At the r²SCAN level, the (110) surface of tetragonal Ru2Pt2NiAl5 (space group P4/mmm) (film thickness 8.6 Å) shows a density of states N(E) averaged over approximately E_F ± 0.2 eV of 0.413 states/eV per atom.
At the LDA level, tetragonal VNiGa (space group I4mm) shows a density of states N(E) averaged over approximately E_F ± 0.2 eV of 0.697 states/eV per atom and a Fermi-surface average of v_F of 2.802 10⁵ m/s.
According to vdW-DF-C09, Ti3Ir2CuGaAl2 (space group Amm2) has a density of states N(E) averaged over approximately E_F ± 0.2 eV of 0.451 states/eV per atom.
According to r²SCAN, a (100) film of PtTe5 (about 10 Å thick, with Se for the outermost Te) has a density of states N(E) averaged over approximately E_F ± 0.2 eV of 0.486 states/eV per atom.
According to PBEsol, the (001) surface of orthorhombic scandium monogermanide (space group Pnma) (film thickness 8.1 Å) has a density of states N(E) averaged over approximately E_F ± 0.2 eV of 0.916 states/eV per atom.
According to HSE06, the (101) surface of tetragonal RhGa4 (space group P-42_1c) (film thickness 7.9 Å) (remark: doubtful) has a density of states N(E) averaged over approximately E_F ± 0.2 eV of 0.188 states/eV per atom.
At the r²SCAN+rVV10 level, a two-dimensional (2D) nanosheet of rhombohedral RhMn3Te8 (space group R-3m) (thickness of 2 layers) shows a density of states N(E) averaged over approximately E_F ± 0.2 eV of 0.354 states/eV per atom, a spin polarisation near the Fermi level of 45.98 % and a largest local spin magnetic moment μ_spin of 3.571 μB.
According to HSE06, hexagonal MnNiSn (space group P6_3/mmc) has a density of states N(E) averaged over approximately E_F ± 0.2 eV of 0.273 states/eV per atom, a spin polarisation near the Fermi level of -4.40 % and a largest local spin magnetic moment μ_spin of 4.238 μB.
According to r²SCAN+D3(BJ)-ATM, tetragonal RhAg3Zn4 (space group P4/mmm) has a density of states N(E) averaged over approximately E_F ± 0.2 eV of 0.245 states/eV per atom.
According to PBEsol, a (100) surface slab of CaZnGa3 (~8 Å thick) (remark: doubtful) has a density of states N(E) averaged over approximately E_F ± 0.2 eV of 0.467 states/eV per atom.
According to r²SCAN, the (001) surface of Ni5SnAs2 (space group Immm) (11.1 Å film) has a density of states N(E) averaged over approximately E_F ± 0.2 eV of 0.619 states/eV per atom.
According to PBEsol, tetragonal La2Sc2Bi2P (space group I4/mmm) has a density of states N(E) averaged over approximately E_F ± 0.2 eV of 0.903 states/eV per atom, a Hill-averaged shear modulus G_H of 33.55 GPa, a Hill Young's modulus E_H of 85.58 GPa, a C11 of 150.0 GPa, a C12 of 24.71 GPa and a C13 of 18.92 GPa.
At the HSE06 level, monoclinic Zr4ZnIn (space group C2/m) shows a density of states N(E) averaged over approximately E_F ± 0.2 eV of 0.632 states/eV per atom.
According to r²SCAN+SOC, hexagonal Hf4AuGeN2 (space group P-6m2) has a density of states N(E) averaged over approximately E_F ± 0.2 eV of 0.335 states/eV per atom.
According to PBEsol, tetragonal Pd2Ag2Al (space group I4/mmm) has a density of states N(E) averaged over approximately E_F ± 0.2 eV of 0.272 states/eV per atom, a Hill-averaged shear modulus G_H of 50.88 GPa, a Hill Young's modulus E_H of 136.9 GPa, a C11 of 222.8 GPa, a C12 of 92.03 GPa and a C13 of 130.6 GPa.
According to r²SCAN, the (110) surface of tetragonal Mg4RhNi (space group P4/mmm) (film thickness 11.0 Å) has a density of states N(E) averaged over approximately E_F ± 0.2 eV of 0.441 states/eV per atom.